Simulation summary

- α-cristobalite SiO2(101) with 4.9 single silanols per nm², band of the O-H stretch of weakly hydrogen-bonded OH bonded to Si (one mode per cell) at the reacting site before the step O-SiMe3* + SiH(NMe2)3 → O-SiH(NMe2)2* + SiMe3(NMe2) (earlier: SiMe3(NMe2) binds at O-H and loses NMe2 as HNMe2), 1.6 nm² cell: PBEsol (remark: not checked against measurements; rough, from few k-points) I_IR per cell (in-plane, x + y) 510 km/mol